Computed values

r2SCAN ΔSCF predicts that a Zn atom (with a share of the trapped electrons; neighbours O at 2.00, 2.03 and 2.06 Å; nearest metal Zn at 2.53 Å; 1.88 Å from the defect) at an O vacancy holding one H (charge -1; as H on metal; the missing O was bonded to 4 Zn; nearest metals Zn at 1.7 Å, Zn at 1.8 Å, Zn at 1.9 Å, Zn at 2.1 Å and Zn at 3.2 Å) in amorphous oxide of In and Zn in the atomic ratio 1:5 (remark: not checked against measurements; a learned potential made the glass; it may ionize in a larger cell; metals trap two of the electrons, and in HSE06 such forms are almost never as stable as charge +1; without the cell's charged background, about 0.2 eV higher per unit of positive charge) has a Zn 2p XPS binding energy shift vs. the mean over Zn atoms in the defect-free film of -0.25 eV.